Calculated properties

[r²SCAN+SOC] AgAl [No. 42], Ag-site Cu (site 2 of 4), 1 out of 12: density of states N(E) averaged over approximately EF ± 0.4 eV = 0.342 states/eV per atom
[DFT (PBEsol)] Hf₄BN₂ [No. 63], N-site S, 1 out of 12: density of states N(E) averaged over approximately EF ± 0.4 eV = 0.379 states/eV per atom
[HSE06 hybrid DFT] HfNi₂Si₂ [No. 139]: density of states N(E) averaged over approximately EF ± 0.4 eV = 0.351 states/eV per atom
[r2SCAN meta-GGA] Zr₄CoRu₃Si₄ [No. 2]: density of states N(E) averaged over approximately EF ± 0.4 eV = 0.507 states/eV per atom, energy of mixing ΔE_mix (reference states: ZrCoSi and ZrRuSi, both in space group Cmcm) = -0.544 meV per atom
[r2SCAN meta-GGA] Y₂Ni₆AlTl₃ [No. 12]: density of states N(E) averaged over approximately EF ± 0.4 eV = 0.822 states/eV per atom, energy of mixing ΔE_mix (reference states: YNi₃Al₂ and YNi₃Tl₂, both in space group Cmmm) = 5.190 meV per atom
[r²SCAN+rVV10] AgNiTe₂ [No. 166], neutral Ni interstitial, 28 atoms/cell: density of states N(E) averaged over approximately EF ± 0.4 eV = 0.547 states/eV per atom
[HSEsol] SrMg₂Pd [No. 63]: density of states N(E) averaged over approximately EF ± 0.4 eV = 0.472 states/eV per atom
[WC] Sr₂PtNi₃Sb₄ [No. 115], neutral antisite Sb on the Ni sublattice (5-fold site), 30 atoms/cell: density of states N(E) averaged over approximately EF ± 0.4 eV = 0.480 states/eV per atom